## a Si vacancy with added H near the interface of Si4O5N2 on Si(001), 1.0 Å into the Si from interface 1
hybrid DFT (HSE06) results
remark: one site in one model; one charge is only metastable; the passivant doesn't stay bonded at the defect; the defect moves or rebonds away from this site; this method missed its lab check
Et − Ev (+2/+1), Si: -1.51 eV

## H-terminated Ge(100)-(2×1) (one H per dimer atom), surface Ge atom (bonded to 3 Ge, and to Zr of the adsorbate; 0.3 Å above the adsorbate-free surface's top heavy atom) beside the adsorbed product of the step Ge-H* + ZrCp(NMe2)3 → Ge-Zr(C5H5)(NMe2)2* + HNMe2, 0.78 nm⁻² coverage
r2SCAN ΔSCF on r2SCAN+rVV10 geometries results
remark: its lab check passed, but had no case like this; a 3p hole stands in for the 3d one; the product may have lower forms
BE(Ge 3d5/2) relative to E_vac of the surface prior to adsorption (single-line experimental calibration): 33.25 eV
ΔEB(Ge 3d5/2) relative to the substrate line: -0.40 eV
Ge 3d5/2 core-level shift excluding final-state screening, relative to the same line of the substrate: -0.41 eV
relaxation contribution to the Ge 3d5/2 chemical shift with respect to the substrate peak: 0.01 eV

## diamond cubic Si (space group Fd-3m), As on Si's site next to interstitial N, net spin 0 μB at charge +2 and 1 μB at charge +1
HISS results
remark: one charge is never the lowest (negative U); the pair isn't bound at some charges; such values missed their lab check
ΔE_rel at q = +2, initial geometry q = +1: 0.17 eV
electron–phonon coupling strength (Huang–Rhys factor) in charge state +2, from the geometry of charge state +1: 6.3
effective phonon energy ħΩ in charge state +2, along the +2/+1 configuration coordinate: 26 meV
ΔE_rel at q = +1, initial geometry q = +2: 0.10 eV
electron–phonon coupling strength (Huang–Rhys factor) in charge state +1, from the geometry of charge state +2: 4.1
effective phonon energy ħΩ in charge state +1, along the +2/+1 configuration coordinate: 25 meV

## protolysis of Rh(MeCp)(C6H8) with HCOOH in the gas phase, yielding Rh(HCOO)(C6H8) + MeCpH, MeCpH: 1-methylcyclopentadiene, chd: 1,3-cyclohexadiene
PW6B95-D3(BJ)//ωB97X-D3(BJ) results
remark: the same calculation in ωB97M-V missed its lab check on transition metals' reaction enthalpies
enthalpy change from reactants to products at 298 K: 96.4 kJ mol⁻¹

## gaseous Ti(OMe)3(OSiMe3), name: trimethoxo(trimethylsiloxo)titanium
ωB97M-V//ωB97X-D3(BJ) results
weight of Ti-centered 3d orbitals in the relaxed anion's excess-electron orbital: 81 %
weight of O-centered 2p orbitals in the relaxed anion's excess-electron orbital: 8 %
share of the attached electron's orbital in the relaxed anion not accounted for by the isolated atoms' occupied shells: 8 %
root-mean-square radius of the excess electron's orbital at the optimized anion geometry: 1.2 Å

## Ga vacancy near the Al2O3/Ga-terminated GaAs(001) interface, 9.0 Å into the GaAs from interface 2, the lower cation-terminated (001) face of GaAs against Al2O3, at a site bonded to 4 As
TASK results
remark: one site in one model; the defect moves or rebonds away from this site; not converged with the cell's size; the same calculation in HSE06 missed its lab check
trap energy ET − EV for the +1/-2 transition, with respect to the GaAs valence band: 0.28 eV

## Pd2Si (space group P-62m), Os on Si's site, the lowest of the inequivalent sites, rich limits set by the pure elements or spontaneous vacancies, ignoring other compounds
PBEsol on r2SCAN geometries results
remark: not checked against measurements
heat of solution of bulk osmium at the Pd-rich limit: 2.47 eV
heat of solution of bulk osmium at the Si-rich limit: 4.77 eV

## O vacancy with added H and F near the interface of HfO2/SiO2 on Si(001), 0.1 Å deep in a-SiO2 from interface 1 (top (001) surface of Si)
DFT (r2SCAN) results
remark: one site in one model; not checked against measurements
energy released on binding free H and F atoms, with the system held at charge 0 throughout: 7.38 eV
binding energy (positive if bound) relative to a free H atom and a free F atom (Fermi level at the VBM of Si): 7.38 eV
binding energy (positive if bound) relative to a free H atom and a free F atom (Fermi level at mid-gap of Si): 7.38 eV
binding energy (positive if bound) relative to a free H atom and a free F atom (Fermi level at the CBM of Si): 7.38 eV

## CH3CHI adsorbate on ruthenium (0001) with ethylbenzene preadsorbed at an areal density of 1.3 nm⁻², 1.59 nm² cell, PhEt: ethylbenzene
RPBE//rev-vdW-DF2 results
remark: the same calculation in rev-vdW-DF2 missed its lab check on clean surfaces; an adsorbed state may be short-lived; the clean surface's cell may differ in width
change in adsorbate binding energy from the clean surface (positive = weakened, negative = strengthened): 0.07 eV

## rutile (TiO2), titanium-site osmium, total magnetic moment 0 μB for q = +4 and 1 μB for q = +3
HSE06 + one-dimensional multiphonon theory results
remark: an unsure charge correction; depends on the cell's size; the host also self-traps holes; other routes probably dominate; such values missed their lab check badly, and real capture can be far faster
hole-capture cross section of the +3 charge state at room temperature, direct multiphonon process: 1.1e-18 cm²
hole-capture cross section of the +3 charge state at 150 K, direct multiphonon process: 1.4e-18 cm²
hole-capture cross section of the +3 charge state at 450 K, direct multiphonon process: 9.3e-19 cm²
hole trapping coefficient at room temperature via direct multiphonon emission, trap charge state +3 prior to capture: 8.2e-12 cm³/s
local Arrhenius activation energy of the cross-section for capturing a hole at charge +3, near 300 K: -0.01 eV

## B4 ZnO, complex formed by zinc-site copper and an oxygen vacancy, charge 0, spin 1/2, about Cs symmetry, nucleus: Zn with 3 O at 2.00 to 2.01 Å, 2.99 Å from the atom with the most spin
hybrid DFT (HSE06) results
remark: this charge is never the stable one
⁶⁷Zn electric quadrupole coupling e²qQ/h: 4.88 MHz
electric field gradient asymmetry parameter: 0.30
∫(ρ↑ − ρ↓) dV over the atom's Voronoi cell: 0.000 electrons
PAW-sphere s spin population of the atom: -0.001 electrons

## GaS monolayer on a polar single-layer CuBiP2S6 substrate, GaS on the polar layer's Cu-bearing face, √3×√3 on 1×1 cells twisted by 30°, polar layer strained to fit with its dipole pointing at the interface
HSE06 on r2SCAN+rVV10 geometries results
remark: not checked against measurements
calculated Eg: 2.76 eV